Simulation summary

Compound; Case; Method; ²⁷Al C_Q [MHz]; EFG asymmetry (V_xx − V_yy)/V_zz; Spin density integrated over the atom's Voronoi cell [electrons]; s-orbital spin population in the atom's PAW sphere [electrons]; p-orbital spin population in the atom's PAW sphere [electrons]; d contribution to the site's PAW-sphere spin magnetisation [electrons]
wurtzite aluminum nitride; N-N pair (N(i)–N(i)), charge -1, spin 1/2, about C1 symmetry, nucleus: Al with 4 N at 1.82 to 1.90 Å, 4.18 Å from the atom with the most spin; DFT-HSE06; -5.11; 0.60; 0.006; 0.001; 0.003; 0.002